According to DFT (r2SCAN), Fe5Al2 (space group R-3m) has a plasma frequency ω_p of 5.91 eV, a root mean square (RMS) electron velocity on the Fermi surface of 4.59 ×10⁵ m/s, a ρλ of 9.19 ×10⁻¹⁶ Ω m², a lowest plasma frequency ω_p of 5.53 eV, a largest intraband plasma frequency of 6.10 eV and a ρ_0λ along the best axis of 9.04 ×10⁻¹⁶ Ω m².

At the DFT (r2SCAN) level, Mg3In5 (space group Cm) shows a plasma frequency ω_p of 5.16 eV, a root mean square (RMS) electron velocity on the Fermi surface of 8.18 ×10⁵ m/s, a ρλ of 16.0 ×10⁻¹⁶ Ω m², a lowest plasma frequency ω_p of 4.63 eV, a largest intraband plasma frequency of 5.89 eV and a ρ_0λ along the best axis of 12.6 ×10⁻¹⁶ Ω m².

According to r²SCAN+rVV10, Ba19In9N9 (space group C2/m) has a plasma frequency ω_p of 0.65 eV, a root mean square (RMS) electron velocity on the Fermi surface of 1.20 ×10⁵ m/s, a ρλ of 161 ×10⁻¹⁶ Ω m², a lowest plasma frequency ω_p of 0.32 eV, a largest intraband plasma frequency of 0.99 eV and a ρ_0λ along the best axis of 76.0 ×10⁻¹⁶ Ω m².

At the r²SCAN+rVV10 level, La2SnSb (space group Cmcm) shows a plasma frequency ω_p of 2.05 eV, a root mean square (RMS) electron velocity on the Fermi surface of 3.21 ×10⁵ m/s, a ρλ of 42.8 ×10⁻¹⁶ Ω m², a lowest plasma frequency ω_p of 1.67 eV, a largest intraband plasma frequency of 2.59 eV and a ρ_0λ along the best axis of 25.2 ×10⁻¹⁶ Ω m².